{"compound": "TiHfSr2O6", "space_group": "P4/mmm", "system": "+1% uniaxial strain along [110]", "method": "PBEsol", "length of lattice vector a [angstrom]": 5.677, "unit-cell edge length c [angstrom]": 4.025, "crystal density [g cm⁻³]": 6.371, "average nearest-neighbour interatomic distance [angstrom]": 2.144, "shortest bond length from Hf to its first coordination sphere [angstrom]": 2.013, "first-shell Hf bond distance (max.) [angstrom]": 2.074}
{"compound": "NbSnS2Se2", "space_group": "P3m1", "method": "PBE+D3(BJ)", "length of lattice vector a [angstrom]": 3.507, "unit-cell edge length c [angstrom]": 11.97, "crystal density [g cm⁻³]": 5.647, "average nearest-neighbour interatomic distance [angstrom]": 2.585, "shortest bond length from Nb to its first coordination sphere [angstrom]": 2.489, "first-shell Nb bond distance (max.) [angstrom]": 2.633}
{"compound": "Pb3Se2Te", "space_group": "C2/m", "method": "LDA", "length of lattice vector a [angstrom]": 18.99, "length of lattice vector b [angstrom]": 4.353, "unit-cell edge length c [angstrom]": 8.700, "crystal density [g cm⁻³]": 8.613, "average nearest-neighbour interatomic distance [angstrom]": 3.035, "lattice angle β of the conventional cell [degrees]": 103.4}
{"compound": "Ti8Li3O16", "space_group": "P-4m2", "method": "PBEsol", "length of lattice vector a [angstrom]": 5.909, "unit-cell edge length c [angstrom]": 8.353, "crystal density [g cm⁻³]": 3.756, "average nearest-neighbour interatomic distance [angstrom]": 1.965, "shortest bond length from Ti to its first coordination sphere [angstrom]": 1.939, "first-shell Ti bond distance (max.) [angstrom]": 2.012}